DFT results

Compound & Method & Remark & Result \\
\hline
Pnma NdGaO3(001) on Cmce BaB2Se6(001) & r2SCAN+rVV10 with HSE06 band edges & 4f levels left out & valence offset (film less substrate) -1.94 eV; conduction offset (film less substrate) 1.14 eV \\
P63/mmc Ti2AlN(0001) on P-3m1 CaMg2N2(0001) & r2SCAN+rVV10 with HSE06 band edges & this method failed a lab check: a barrier's change between two metals on one substrate & electron barrier 0.70 eV; hole barrier 2.61 eV \\
Hf/a-HfO$_{2}$ & r2SCAN with HSE06 band edges & a learned potential made the glass; doubtful & hole barrier 4.417 eV \\
Cu(001) on Y2O3(110) (bixbyite structure) & r2SCAN+rVV10 & - & spacing 2.09 Å \\